DD-RSH-CAM with spin-orbit coupling run on TlAgI2 [I4/mcm] finished: calculated Eg = 2.05 eV